First-principles data

formula  system  theory  remark  result
amorphous Al25Hf12.5O62.5  Ti_Hf, average over sites, Fermi level at the VBM, μ_Ti from ω-Ti and μ_Hf from hcp Hf  r2SCAN  the same calculation in HSE06 failed its lab check; a learned potential made the glass  formation energy (charge +1) 1.35 eV; formation energy (charge 0) 1.62 eV; formation energy (charge -1) 4.80 eV; formation energy (charge -2) 9.18 eV
amorphous Si3N4  S on Si's site, mean over sites, Fermi level at the valence band's top, against orthorhombic S8 and Si  r2SCAN  the same calculation in HSE06 failed its lab check in oxides; a learned potential made the glass  formation energy (charge +2) 5.41 eV; formation energy (charge +1) 5.74 eV; formation energy (charge 0) 5.62 eV; formation energy (charge -1) 7.71 eV
amorphous C28Si72 (mass density 2.301 g cm⁻³)  -  r2SCAN+rVV10  a learned potential made the glass  Young's modulus 139.011 GPa; mean bond length 2.140 Å; formation energy 0.284 eV/atom; pressure -7.347 GPa
amorphous Al0.6La0.33Mg0.07O1.05N0.28  -  r2SCAN  a learned potential made the glass  static dielectric constant 14.732
amorphous HfO2-Al2O3-MgO (molar ratio 74.6:13:12.4)  -  r2SCAN+rVV10  a learned potential made the glass  electronic dielectric constant 3.98; static dielectric constant 18.1
amorphous Nb2O5-Ta2O5-TiO2-TeO2 (molar ratio 38.6:12.9:18.2:30.3)  -  r2SCAN+rVV10  a learned potential made the glass  density 5.12 g/cm³
amorphous O66.67Si33.33  H_i, mean value for the sites sampled  HSE06  this method missed its lab check; a learned potential made the glass; HSE06 spreads holes too much in silica; often inside a band  vertical level above valence band (charge 0 to +1) -0.92 eV; vertical level below conduction band (charge 0 to +1) 8.42 eV
amorphous SiO2-B2O3-MgO (molar ratio 76.4:12.4:11.2)  -  r2SCAN+rVV10  a learned potential made the glass; the cells have voids  mean Born charge (B) 2.21 e; mean Born charge (Mg) 2.00 e; mean Born charge (O) -1.60 e; mean Born charge (Si) 3.20 e